r2SCAN+rVV10 run on Ge(001) 2×1 surface without co-adsorbates, reaction SbH2* → SbH* + H* (decomposition of an adsorbed fragment; the group's H moves to a surface Ge atom that is two bonds from its site, and its Sb atom bonds to a surface Ge atom that is two bonds from its site) at the two atoms of one dimer (Ge-SbH2 and Ge-H), in-plane supercell area 2.56 nm² finished: zero-point vibrational energy (ZPVE) correction to the reaction energy = 0.01 eV
HSE06 + one-dimensional multiphonon theory run on cubic GaP, Ir-for-Ga substitution, overall spin moment 1 μB when the defect charge is +1, 0 μB when it is 0 (remark: the spin is unsure; such values missed their lab check badly, and real capture can be far faster) finished: σp (direct multiphonon, 300 K, q = 0) = 8.9e-17 cm², σp (direct multiphonon, 150 K, q = 0) = 9.2e-18 cm², σp (direct multiphonon, 450 K, q = 0) = 3e-16 cm², direct multiphonon rate coefficient for hole capture at room temperature into the defect with initial charge q = 0 = 1.3e-09 cm³/s, thermal activation energy of σp near 300 K, hole capture by the defect in charge state 0 = 0.08 eV
harmonic transition-state theory on r2SCAN+rVV10//rev-vdW-DF2 run on Al(CH₃)₂Cl* scission to Al(CH₃)₂* + Cl* on Al-terminated RuAl (100) precovered by 2.5 C5H4Et (EtCp) nm⁻², slab cell with a surface area of 1.61 nm² (remark: the same calculation in rev-vdW-DF2 missed its lab check on clean surfaces' barriers; the saddle has no imaginary mode on a rigid slab; the layer rearranges into a higher form than its reference, and a lower one may exist; the search may have missed a lower arrangement of the layer; any barrier to entering the layer is left out; may be too fast, as any rise to the separated fragments isn't counted) finished: log10 of the probability of reaction per impinging gas molecule at 300 °C, provided the layer does not block it = -2.3
r2SCAN+rVV10//rev-vdW-DF2 run on reaction Ni(iPr-dad)2* → Ni(CH3CH(CH3)NCHCHNC(CH3)CH3)(iPr-dad)* + H* on Ni/Si-terminated NiSi(111) precovered with 0.6 iPr-dad per nm², 1.54 nm² cell, iPr-dad: 1,4-diisopropyl-1,4-diazabutadiene (remark: the same calculation in rev-vdW-DF2 missed its lab check on clean surfaces' barriers; the layer rearranges into a higher form than its reference, and a lower one may exist) finished: activation barrier relative to the adsorbed reactant = 1.08 eV
HSE06 on r2SCAN geometries run on amorphous 1:3:6 indium-gallium-zinc oxide, Zn atom (bonded to 4 O; 3.97 Å from the defect) at interstitial H (charge +1; as a hydroxyl; nearest metals Zn at 2.5 Å, Zn at 2.5 Å, Zn at 2.6 Å, Ga at 3.1 Å and In at 3.6 Å) (remark: such values missed their lab check; a learned potential made the glass; includes a lasting rearrangement of the glass) finished: C_Q (e²qQ/h) of ⁶⁷Zn = 25.2 MHz
PBEsol on r2SCAN geometries run on Be on W's site in amorphous W2C, mean over sites (remark: not checked against measurements; a learned potential made the glass; some hops differ from the host atom's; sites were chosen for an easy hop of the host's atom) finished: binding energy with an adjacent tungsten vacancy, positive when binding is favorable = -0.28 eV, activation energy of the vacancy hop relative to that of W itself (difference in barriers minus vacancy binding) = -0.20 eV
r2SCAN molecular dynamics run on bare (100)-oriented TiN surface, one impact of a neutral 25 eV Ar atom, normally incident, impact parameters 0.63 Å (N, at the top) and 1.49 Å (Ti, 0.2 Å below the top), 0 K, depth zero at the highest host atom, positive inward, negative outward (remark: one trajectory, not a mean) finished: potential energy gain after 1.2 fs = -0.03 eV, potential energy gain after 7.1 fs = -0.01 eV, potential energy gain after 13 fs = 0.42 eV, potential energy gain after 19.1 fs = 3.03 eV, potential energy gain after 26 fs = 9.26 eV, potential energy gain after 32.6 fs = 14.74 eV
r2SCAN+rVV10//rev-vdW-DF2 run on surface reaction SiH₂Cl₂* → SiHCl₂* + H* over IrSi(011), Si-terminated, axes b < a < c, with a preadsorbed F density of 5.1 per nm², slab cell with a surface area of 1.57 nm² (remark: the same calculation in rev-vdW-DF2 missed its lab check on clean surfaces' barriers; it may split as it lands) finished: activation barrier relative to the adsorbed reactant = 0.06 eV
PBE0-D3(BJ) on r2SCAN+rVV10 geometries run on non-crystalline Al₂SiO₅, reaction Si-O + H2 → Si-H + H-O of one molecule with one Si-O bond, single typical site, bond length 1.62 Å, target Si coordination: 5 O, leaving O coordination: 1 Si and 2 Al, angles to the bond at O: 93°, 132° (remark: not checked against measurements; a learned potential made the glass; the search is unsure in glasses with a metal) finished: pre-reaction complex (PRC) formation energy from the free gas molecule and the empty glass host = 0.15 eV
RPBE//r2SCAN+rVV10 run on α-cristobalite SiO₂(101) in reconstructed form, with surface NH₂, after adsorption of 3.7 HF per nm², removal of one surface atom as H2O(g), 1.63 nm² slab cell (remark: not checked against measurements; an upper bound; the surface is metastable, as it has a lower form) finished: removal energy at the easiest site found, with any ligands taken from the surface = 1.38 eV
ωB97X-D3(BJ) run on transition state of the gas-phase reaction Hf(MeCp)2(CH3)2 + cyclo[CH2SiH2CH2SiH2] → Hf(CH2SiH2CH2SiH2(cyclo[CHCHCHCHC(CH3)]))(MeCp)(CH3)2, singlet path; second reactant: a molecular model of a carbosilane ring of two Si; surface modeled: a low-k organosilicate (remark: another of the model's groups binds in the highest saddle, which may lie too low) finished: breaking hafnium–carbon bond distance = 2.60 angstrom, MBO of the breaking Hf–C bond = 0.66, breaking silicon–carbon bond distance = 2.01 angstrom, MBO of the breaking Si–C bond = 0.77, length of the developing hafnium–carbon bond = 2.49 angstrom, Mayer bond order of the forming Hf-C bond = 0.47
RPBE//rev-vdW-DF2 run on reaction 21/2 [AlH(CH3)2]2(g) + 9/4 [CuCl]4(g) → Cu9Al4(s) + 8 Al(CH3)3(g) + 9 Al(CH3)2Cl(g) + 21/2 H2(g) (remark: this method missed its lab check, putting depositions too far uphill) finished: electronic contribution to the reaction energy = -6.82 eV, Gibbs free energy of reaction at 200 °C and 1 bar partial pressure of each gas = -17.37 eV, Gibbs free energy of reaction at 300 °C and 1 bar partial pressure of each gas = -19.40 eV, Gibbs free energy of reaction at 400 °C and 1 bar partial pressure of each gas = -21.42 eV
LC-ωPBE-D3(BJ)/SMD//B3LYP-D4 run on the aqueous cleavage of the Si-C bond of SiH-CH2 at a corner of the cage Si4(CH2)6, whose other corners bear H (a cluster model of SiC) by HF, 3 further explicit waters, etchant at 1 mol/L, an alternative to the lowest path found, dissociative path (remark: this method missed its lab check) finished: Δ‡G at 25 °C (greatest increase from the reactants or any preceding local minimum) = 193.6 kJ/mol
DD-RSH-CAM run on zinc-blende Ge₀.₅Si₀.₅, Pt-for-Ge substitution (remark: unreliable, as a larger cell changes the relaxation energy greatly) finished: Franck–Condon shift for hole capture at charge -1 = 0.17 eV
GGA-PBEsol run on Zn-substituted wurtzite BeO (33.3% cation-site substitution), fully relaxed, one Be₃₂Zn₁₆O₄₈ SQS, uniform switching through the layered hexagonal (P6_3/mmc) structure (remark: the same calculation in r2SCAN+rVV10 missed its lab check; real films switch at far lower fields) finished: ideal coercive field from the steepest point of the switching energy profile, forward = 36.3 MV/cm, intrinsic Ec from the steepest slope of the path (backward) = 37.0 MV/cm
HISS run on Cu_Ga with added H near the a-Al₂O₃/a-InGaZnO₄ interface, a-InGaZnO₄ side of interface 1, d = 1.9 Å (remark: one site in one model; a metastable level in HSE06; includes a wider rearrangement of the stack; its depth differs with its charge; not checked against measurements) finished: +2/+1 trap level above the valence band edge of amorphous InGaZnO₄ = 1.71 eV
HSE06 run on wurtzite ZnO [P63mc], Ag on Zn's site next to Na on Zn's site, charge -1, spin 1/2, about Cs symmetry, nucleus: Zn with 4 O at 1.92 to 1.97 Å, 3.27 Å from the atom with the most spin, mean of 2 alike (remark: sensitive to the k-mesh; the isotropic part lacks core polarization) finished: ⁶⁷Zn principal hyperfine coupling constant (smallest in magnitude) = -6.37 MHz, intermediate-magnitude principal value of the ⁶⁷Zn hyperfine tensor = -6.47 MHz, zinc-67 hyperfine interaction along the principal axis of strongest coupling = -8.56 MHz
rev-vdW-DF2//r2SCAN+rVV10 run on solid LaF₃ [P-3c1], etch reaction LaF3(s) + Htfac(g) → LaF2(tfac)(g) + HF(g) (tfac = trifluoroacetylacetonate) (remark: only r2SCAN+rVV10 has a lab check's verdict) finished: overall ΔE per removed atom = 3.58 eV
B2GP-PLYP-D3(BJ)//ωB97X-D3(BJ) run on the gas-phase dissociation Co(CF3)(CO)4 → Co(CF3)(CO)3 + CO (remark: not checked against measurements; a ground state's spin is unsure) finished: dissociation energy at 0 K = 1.84 eV
r2SCAN+rVV10 run on orthorhombic Pca2₁ ZrO₂, coherent (nucleation-free) switching with polar-spacer role reversal, (101) film, +2% biaxial strain (remark: this method missed its lab check; real films switch at far lower fields) finished: ideal coercive field from the steepest point of the switching energy profile, forward = 7.4 MV/cm, intrinsic Ec from the steepest slope of the path (backward) = 7.4 MV/cm
rev-vdW-DF2 run on SiBr₂CH₃* → CH₃* + SiBr₂* on Si-terminated Mo₅Si₃(110) (remark: not checked against measurements) finished: reaction energy relative to isolated adsorbed species, without coadsorbate interactions = -0.17 eV
HSE06 run on GeO₂/Ge(110) interface with a nearby oxygen vacancy, 4.4 Å from interface 1 in a-GeO₂, coordinated by 2 Ge (remark: one site in one model) finished: spin-only total magnetic moment of the supercell, charge state +1 = 1 μ_B, d_min(Ge–Ge) across the vacancy, q = +1 = 4.24 angstrom, highest Hirshfeld atomic spin density, on Ge, q = +1 = 0.61 μ_B
RPBE//rev-vdW-DF2 run on SiHCl₂ on Mo₃Si(110) with Si termination and an Br precoverage of 7.4 per nm², slab cell with a surface area of 1.35 nm² (remark: the same calculation in rev-vdW-DF2 missed its lab check on clean surfaces; an adsorbed state may be short-lived) finished: formation energy relative to HCl(g), SiH₄(g) and H₂(g) = 0.70 eV, coverage-induced change in adsorption energy from the clean surface (positive if weaker) = 2.72 eV
GGA-PBEsol run on clean (111) surface of rhodium, band of the bend of CH bonded to two C and Co (mixed with the skeletal bend at CH bonded to two C and Co; the 6th highest in wavenumber of 6 such; 5 modes per cell) at the reacting site after the step CoCp(CO)2 → Co(C5H5)(CO)* + CO*, 1.0 nm² per periodic cell (remark: such values missed their lab check in r2SCAN+rVV10; the product may have lower forms) finished: intensity-weighted band center in the harmonic approximation = 816 cm⁻¹
HSE06-D3//r2SCAN+rVV10 run on Hf(NMe2)4 adsorbed on GaAs(110), with one OH on each top Ga and one H on each top As, coverage 0.74 per nm², reacted: HfC8H26N4 (with H2 from the surface, on O) (remark: not checked against measurements; the surface is metastable, as it has a lower form; other products may be lower) finished: reactive adsorption energy E_ads vs. gas-phase adsorbate (more negative = stronger binding) = -4.12 eV
harmonic transition-state theory on RPBE//rev-vdW-DF2 run on the reaction Hf(CH3O)(MeCp)2(NH)* → Hf(CH3OH)(MeCp)2N* on Hf/N-terminated HfN(100) finished: lg(k_fwd/s⁻¹) at 200 °C = -5.5, lg(k_fwd/s⁻¹) at 300 °C = -2.3, lg(k_fwd/s⁻¹) at 400 °C = 0.0, log10 of the reverse rate constant in s⁻¹ at 300 °C = 12.6
HSE06 ΔSCF on r2SCAN+rVV10 geometries run on bare, unpassivated (0001) surface of the α polymorph of Al₂O₃, surface Al atom (bonded to 3 O, and to C of the adsorbate; 0.3 Å above the adsorbate-free surface's top heavy atom) beside intact adsorbed BMe3, adsorbed at an areal density of 0.73/nm² (remark: its lab check passed, but had no case like this) finished: XPS chemical shift of Al 2p3/2 from the substrate component = 0.41 eV
HSE06 run on m-HfO₂, N-for-O substitution neighboring a Sc-for-Hf substitution, charge -1, spin 1/2, on the O site with 4 Hf at a mean 2.20 Å, about C1 symmetry, nucleus: Hf with 6 O at 2.03 to 2.29 Å and 1 N at 2.13 Å, 2.13 Å from the atom with the most spin (remark: this charge is never the stable one) finished: spin density integrated over the atom's Voronoi cell = -0.005 electrons, d-projected spin magnetization within the atom's PAW sphere = -0.005 electrons
r2SCAN ΔSCF on HSE06 geometries run on monoclinic HfO₂(001) film on an amorphous SiO₂ substrate, Si atom (bonded to 3 O at 1.62 to 1.64 Å and 1 Si at 2.42 Å; 1.4 Å from the defect's centre; 6.1 Å into the amorphous SiO2 from the interface) at an O vacancy (charge 0; 6.2 Å into the amorphous SiO2 from the interface) in a stack (remark: atoms' shifts narrowly missed their lab check; one small model of the interface; the frozen core made Si's shifts 12% too large in test molecules) finished: Si 2p BE shift vs. the same atom without the defect = -0.74 eV
RPBE run on a single Ag adatom on Ir(110) (remark: the same calculation in r2SCAN+rVV10 missed its lab check on metal adatoms) finished: adatom adsorption energy, E_ads = E(slab+atom) − E(slab) − E(atom) = -2.423 eV
RPBE run on one adsorbed O atom on an Au(100) substrate (remark: not checked against measurements) finished: adatom adsorption energy, E_ads = E(slab+atom) − E(slab) − E(atom) = -2.565 eV
r²SCAN run on amorphous 5:1:3 indium-gallium-zinc oxide, In atom (bonded to 6 O; 3.67 Å from the defect) at an O vacancy (charge 0; the missing O was bonded to 2 In and 2 Zn; nearest metals Zn at 1.5 Å, In at 1.9 Å, In at 2.0 Å, Zn at 2.9 Å and Zn at 3.5 Å) (remark: not checked against measurements; a learned potential made the glass; the structure isn't a minimum in HSE06; with the core hole its sign may differ) finished: initial-state In 1s binding energy relative to the average for indium in the defect-free film = -0.12 eV, In 1s binding energy shift in the initial-state approximation, relative to the same atom without the defect = -0.09 eV